Computed values

Formula  Symmetry  System  Method  Remark  Result
ZB indium phosphide  -  lithium interstitial defect, chemical potentials referenced to the elemental phases  r2SCAN+rVV10 with HSE06 band edges  a lower state may be missing; not checked against measurements  formation energy for EF in the middle of the band gap -0.93 eV; favoured charge state with the Fermi energy at the middle of the band gap 1 e
alpha-As2Te3  C2/m  Y on As's site, on the 4i site with 3 Te neighbours at a mean 2.67 Å, with the pure elements as reservoirs  HSE06  a lower state may be missing; a hybrid suits this metal reservoir poorly; not checked against measurements  formation energy for EF in the middle of the band gap -3.68 eV; favoured charge state with the Fermi energy at the middle of the band gap 0.00 e; defect formation energy ΔHD,q (q = 0, EF = EV) -3.68 eV
boron carbide  #8  nickel interstitial defect, chemical potentials referenced to the elemental phases  rev-vdW-DF2 with HSE06 band edges  a lower state may be missing; not checked against measurements  formation energy for EF in the middle of the band gap 2.55 eV; favoured charge state with the Fermi energy at the middle of the band gap 0.00 e
ferroelectric lithium tantalate  -  antimony atom occupying a lithium lattice site, chemical potentials referenced to the elemental phases  rev-vdW-DF2 with HSE06 band edges  an unsure finite-size correction; not checked against measurements  formation energy for EF in the middle of the band gap 2.58 eV; favoured charge state with the Fermi energy at the middle of the band gap 4 e
4H-silicon carbide  -  indium atom occupying a silicon lattice site, Wyckoff position 2b, coordinated by 4 C at an average distance of 1.89 Å, chemical potentials referenced to the elemental phases (Δμi = 0)  rev-vdW-DF2 with HSE06 band edges  a lower state may be missing; not checked against measurements  formation energy for EF in the middle of the band gap 3.82 eV; favoured charge state with the Fermi energy at the middle of the band gap -1 e
ZnTe  F-43m  Sn on Zn's site, with the pure elements as reservoirs  rev-vdW-DF2 with HSE06 band edges  not checked against measurements  formation energy for EF in the middle of the band gap 1.70 eV; favoured charge state with the Fermi energy at the middle of the band gap 0.00 e
HfZrO4  P21  interstitial Si, an ordered alloy, with the pure elements as reservoirs  rev-vdW-DF2 with HSE06 band edges  a lower state may be missing; an unsure finite-size correction; not checked against measurements  formation energy for EF in the middle of the band gap 2.04 eV; favoured charge state with the Fermi energy at the middle of the band gap 4 e
zinc-blende Ge0.5Si0.5  -  gold atom occupying a germanium lattice site, chemical potentials referenced to the elemental phases  rev-vdW-DF2 with HSE06 band edges  not checked against measurements  formation energy for EF in the middle of the band gap 1.28 eV; favoured charge state with the Fermi energy at the middle of the band gap -1 e
hexagonal La2O3  P-3m1  interstitial Au, with the pure elements as reservoirs  rev-vdW-DF2 with HSE06 band edges  a lower state may be missing; not checked against measurements  formation energy for EF in the middle of the band gap 4.37 eV; favoured charge state with the Fermi energy at the middle of the band gap 1 e
cubic scandium oxide  -  silicon interstitial defect, chemical potentials referenced to the elemental phases  rev-vdW-DF2 with HSE06 band edges  a lower state may be missing; an unsure finite-size correction; not checked against measurements  formation energy for EF in the middle of the band gap 1.74 eV; favoured charge state with the Fermi energy at the middle of the band gap 4 e
zinc-blende GaSb  F-43m  interstitial N, with the pure elements as reservoirs  r2SCAN+rVV10 with HSE06 band edges  an unsure finite-size correction; a lower state may be missing; not checked against measurements  formation energy for EF in the middle of the band gap 2.53 eV; favoured charge state with the Fermi energy at the middle of the band gap -1 e
cubic yttrium oxide  -  arsenic interstitial defect, under the most favourable growth conditions for the dopant, Δμ_As = 0 eV relative to the elemental phase  r2SCAN with HSE06 band edges  a lower state may be missing; not checked against measurements  formation energy for EF in the middle of the band gap 4.46 eV
monoclinic HfO2  P21/c  Na on Hf's site, with the pure elements as reservoirs  HSE06  a hybrid suits this metal reservoir poorly; not checked against measurements  formation energy for EF in the middle of the band gap 7.74 eV; favoured charge state with the Fermi energy at the middle of the band gap -3 e; defect formation energy ΔHD,q (q = +1, EF = EV) 10.89 eV; defect formation energy ΔHD,q (q = 0, EF = EV) 11.57 eV; defect formation energy ΔHD,q (q = -1, EF = EV) 13.02 eV; defect formation energy ΔHD,q (q = -3, EF = EV) 16.26 eV
wurtzite indium nitride  #186  tungsten interstitial defect, chemical potentials referenced to the elemental phases  r2SCAN with HSE06 band edges  an unsure finite-size correction; a lower state may be missing; the guest may have taken a host atom's site; not checked against measurements  formation energy for EF in the middle of the band gap 0.94 eV; favoured charge state with the Fermi energy at the middle of the band gap 6 e
2H-molybdenum disulfide  -  silicon atom occupying a sulfur lattice site, chemical potentials referenced to the elemental phases  rev-vdW-DF2 with HSE06 band edges  not checked against measurements  formation energy for EF in the middle of the band gap 2.99 eV; favoured charge state with the Fermi energy at the middle of the band gap -1 e
2H-tungsten disulfide  #194  nickel interstitial defect, chemical potentials referenced to the elemental phases  r2SCAN+rVV10 with HSE06 band edges  a lower state may be missing; not checked against measurements  formation energy for EF in the middle of the band gap 0.64 eV; favoured charge state with the Fermi energy at the middle of the band gap 0.00 e
zinc-blende cadmium sulfide  -  chlorine atom occupying a sulfur lattice site, chemical potentials referenced to the elemental phases  r2SCAN with HSE06 band edges  not checked against measurements  formation energy for EF in the middle of the band gap -0.86 eV; favoured charge state with the Fermi energy at the middle of the band gap 1 e
cubic perovskite strontium titanate  -  gallium atom occupying a titanium lattice site, chemical potentials referenced to the elemental phases  rev-vdW-DF2 with HSE06 band edges  not checked against measurements  formation energy for EF in the middle of the band gap 4.86 eV; favoured charge state with the Fermi energy at the middle of the band gap -1 e
alpha-germanium selenide  -  copper interstitial defect, chemical potentials referenced to the elemental phases  rev-vdW-DF2 with HSE06 band edges  a lower state may be missing; not checked against measurements  formation energy for EF in the middle of the band gap 0.79 eV; favoured charge state with the Fermi energy at the middle of the band gap 1 e
ceria (CeO2)  Fm-3m  Nb on Ce's site, with the pure elements as reservoirs  r2SCAN with HSE06 band edges  not checked against measurements  formation energy for EF in the middle of the band gap 1.95 eV; favoured charge state with the Fermi energy at the middle of the band gap 1 e
rutile tin dioxide  #136  calcium atom occupying a tin lattice site, chemical potentials referenced to the elemental phases  HSE06  not checked against measurements  formation energy for EF in the middle of the band gap 1.78 eV; favoured charge state with the Fermi energy at the middle of the band gap -2 e; defect formation energy ΔHD,q (q = +1, EF = EV) 2.08 eV; defect formation energy ΔHD,q (q = 0, EF = EV) 2.69 eV; defect formation energy ΔHD,q (q = -1, EF = EV) 3.55 eV; defect formation energy ΔHD,q (q = -2, EF = EV) 4.64 eV
ordered Sc0.125Al0.875N  #8  carbon atom occupying an aluminum lattice site, ordered-alloy cell, site 2a, N coordination number 4, mean distance to these N atoms 1.91 Å, with elemental reference states as the atomic chemical potentials  rev-vdW-DF2 with HSE06 band edges  not checked against measurements  formation energy for EF in the middle of the band gap 6.16 eV; favoured charge state with the Fermi energy at the middle of the band gap 1 e
As2Se3  C2/m  interstitial Ru, with the pure elements as reservoirs  rev-vdW-DF2 with HSE06 band edges  a lower state may be missing; not checked against measurements  formation energy for EF in the middle of the band gap 0.82 eV; favoured charge state with the Fermi energy at the middle of the band gap 2 e
β-Si3N4  P63/m  interstitial Na, with the pure elements as reservoirs  r2SCAN with HSE06 band edges  a lower state may be missing; not checked against measurements  formation energy for EF in the middle of the band gap 0.21 eV; favoured charge state with the Fermi energy at the middle of the band gap 1 e
ZrO2  P42/nmc  Si on O's site, with the pure elements as reservoirs  rev-vdW-DF2 with HSE06 band edges  an unsure finite-size correction; not checked against measurements  formation energy for EF in the middle of the band gap 1.53 eV; favoured charge state with the Fermi energy at the middle of the band gap 6 e
cuprite (cuprous oxide)  -  cobalt interstitial defect, chemical potentials referenced to the elemental phases  rev-vdW-DF2 with HSE06 band edges  a lower state may be missing; not checked against measurements  formation energy for EF in the middle of the band gap 2.61 eV; favoured charge state with the Fermi energy at the middle of the band gap 1 e
wurtzite beryllium oxide  -  phosphorus atom occupying a beryllium lattice site, chemical potentials referenced to the elemental phases  HSE06  not checked against measurements  formation energy for EF in the middle of the band gap 9.17 eV; favoured charge state with the Fermi energy at the middle of the band gap 1 e; defect formation energy ΔHD,q (q = +3, EF = EV) -4.52 eV; defect formation energy ΔHD,q (q = +1, EF = EV) 4.38 eV; defect formation energy ΔHD,q (q = 0, EF = EV) 10.07 eV; defect formation energy ΔHD,q (q = -1, EF = EV) 15.89 eV
α-germanium  -  gold interstitial defect, chemical potentials referenced to the elemental phases  HSE06  an unsure finite-size correction; a lower state may be missing; not checked against measurements  formation energy for EF in the middle of the band gap 2.73 eV; favoured charge state with the Fermi energy at the middle of the band gap 1 e; defect formation energy ΔHD,q (q = +1, EF = EV) 2.35 eV
rhombohedral BaTiO3  R3m  As on Ba's site, with the pure elements as reservoirs  r2SCAN with HSE06 band edges  not checked against measurements  formation energy for EF in the middle of the band gap 4.92 eV; favoured charge state with the Fermi energy at the middle of the band gap 1 e
2H-tungsten diselenide  -  copper atom occupying a tungsten lattice site, chemical potentials referenced to the elemental phases  HSE06  a hybrid suits this metal reservoir poorly; not checked against measurements  formation energy for EF in the middle of the band gap 4.71 eV; favoured charge state with the Fermi energy at the middle of the band gap -1 e; defect formation energy ΔHD,q (q = 0, EF = EV) 4.91 eV; defect formation energy ΔHD,q (q = -1, EF = EV) 5.47 eV; defect formation energy ΔHD,q (q = -2, EF = EV) 6.66 eV
rutile MgF2  P42/mnm  P on F's site, with the pure elements as reservoirs  HSE06  not checked against measurements  formation energy for EF in the middle of the band gap 9.75 eV; favoured charge state with the Fermi energy at the middle of the band gap 2 e; defect formation energy ΔHD,q (q = +4, EF = EV) -6.19 eV; defect formation energy ΔHD,q (q = +3, EF = EV) -3.23 eV; defect formation energy ΔHD,q (q = +2, EF = EV) 0.28 eV; defect formation energy ΔHD,q (q = +1, EF = EV) 5.13 eV
cubic gallium arsenide  -  phosphorus atom occupying a gallium lattice site, chemical potentials referenced to the elemental phases  r2SCAN with HSE06 band edges  not checked against measurements  formation energy for EF in the middle of the band gap 2.71 eV; favoured charge state with the Fermi energy at the middle of the band gap 1 e